In experiments on Mg3Zn (amorphous), the density is 2.65 g/cm³ (metallic glass).
Task: estimate the r²SCAN result for Mg₃Zn (I4/mmm, No. 139).
Answer: density ρ 2.88 g/cm3, atomization energy per atom 1.65 eV atom⁻¹ and DOS(EF) 0.345 per eV per atom